Computed values

With a thermal average over PBEsol's bands (fitted to HSE06's), we obtain for K2AgP (potassium silver phosphide) in Cmcm an electrons' conductivity mass of 0.40 mₑ.